Simulation summary

r2SCAN run on tetragonal Y2PtGa8 in P4/mmm, #123 finished: Fermi-level density of states = 0.34 per eV per atom
r2SCAN run on half-Heusler MgCuSn finished: Fermi-level density of states = 0.33 per eV per atom
r2SCAN run on monoclinic Rh3Pt2B2 in C2/m, #12 finished: Fermi-level density of states = 0.85 per eV per atom
r2SCAN run on monoclinic Fe5Pd5Pt2 in C2/m, #12 finished: Fermi-level density of states = 0.60 per eV per atom
r2SCAN run on monoclinic Pd5Cu2Ag5 in C2/m, #12 finished: Fermi-level density of states = 0.32 per eV per atom
r2SCAN run on orthorhombic SrPdCd2 in Cmcm, #63 finished: Fermi-level density of states = 0.55 per eV per atom
r2SCAN run on ScMn2CP in Cmcm finished: Fermi-level density of states = 0.25 per eV per atom
r2SCAN run on orthorhombic TaCo5 in Cmmm, #65 finished: Fermi-level density of states = 0.58 per eV per atom